First-principles data

When ordered Cd0.25Zn0.75Se in P3m1 is calculated with PBEsol, the cell volume per atom is 24 Å³ per atom. When the bismuth chloride BiCl3 in P63/m is calculated with r²SCAN, the electron band mass is 0.78 m₀. When the lanthanum scandium oxide LaScO3 in I4/mcm is calculated with PBE, the enthalpy of formation is -3.5 eV atom⁻¹. When the gadolinium zirconium fluoride GdZrF7 in P21 is calculated with PBE+U, the enthalpy of formation is -4.3 eV atom⁻¹. When ordered GaP0.875As0.125 in Cm is calculated with PBEsol, the a is 12.97 Å, the lattice parameter b is 3.850 Å, the length of lattice vector c is 13.33 Å, the ρ is 4.302 g cm⁻³, the average nearest-neighbor distance is 2.302 Å and the interaxial angle β in the conventional cell is 99.88 degrees. When a sheet of SnSe is calculated with PBEsol, the computed minimum vertical band gap is 0.703 eV. When bcc Fe in Im-3m (at 2 GPa) is calculated with r²SCAN, the mean density of states in a window of roughly ±0.2 eV centred on EF is 0.743 states/eV per atom, the mean magnitude of the group velocity on the Fermi surface is 4.387 10⁵ m/s, the spin polarization near the Fermi level is -67.25 %, the arithmetic mean of the Voigt and Reuss shear moduli is 65.74 GPa, the isotropic Young's modulus in the Voigt–Reuss–Hill (VRH) scheme is 176.9 GPa and the C11 is 237.8 GPa. In experiments on Fe (Im-3m) at ambient pressure, the C11 is 234 GPa (single crystal, 300 K). In experiments on Fe (bcc, Im-3m) at ambient pressure, the shear modulus is 81.6 GPa and the Young's modulus is 197 GPa. We ran rSCAN on TiSO5 in Pnma and found that its computed minimum vertical band gap is 2.564 eV. We ran MACE-MPA-0 (machine-learned potential) on YScO3 in R-3c and found that its relative energy E_rel (reference: R-3 structure) is 65.76 meV per atom. We ran PBEsol on Nb7V intermetallic in P2/m (+0.8% uniaxial strain along [010]) and found that its cell volume per atom is 17 Å³ per atom. We ran PW91 on MnCoPtNi intermetallic in Pmmm and found that its DOS at the Fermi level is 0.928 states/eV per atom, its mean magnitude of the group velocity on the Fermi surface is 2.998 10⁵ m/s, its spin polarization near the Fermi level is 39.36 % and its maximum spin magnetic moment on a single atom is 2.780 Bohr magnetons. When KCu2BN2 in I4/mmm is calculated with LDA, the enthalpy of formation is -0.1 eV atom⁻¹. We ran r²SCAN on the silver oxide Ag2O3 in Pn-3m and found that its mean density of states in a window of roughly ±0.2 eV centred on EF is 0.739 states/eV per atom. We ran PBEsol on ordered InP0.5As0.5 in P-4m2 and found that its ρ is 5.210 g cm⁻³, its average nearest-neighbor distance is 2.582 Å, its a is 4.233 Å, its length of lattice vector c is 11.94 Å and its average In-site bond length (4 nearest neighbors) is 2.590 Å. We ran PBE on the vanadium niobium nitride VNbN2 in P-6m2 (+1% biaxial strain in the (11-20) plane) and found that its cell volume per atom is 10 Å³ per atom. When MgTe3 in P-421m is calculated with PBEsol (remark: doubtful), the directionally averaged hole effective mass (harmonic mean) is 0.320 m₀.